Calculated properties

Task: estimate the PBEsol result for WTiGe2 [P-6m2].
Answer: density of states within about 0.2 eV of the Fermi level 0.506 states/eV per atom, mean Fermi velocity 4.379 10⁵ m/s, shear modulus (Hill average) 82.01 GPa, Young's modulus (Hill average) 211.8 GPa, elastic constant C11 229.6 GPa and elastic constant C12 111.3 GPa

Task: estimate the HSE06 result for Sb3AlNAs3 [Cm] (fixed In3AlNAs3 cell).
Answer: density of states within about 0.2 eV of the Fermi level 0.263 states/eV per atom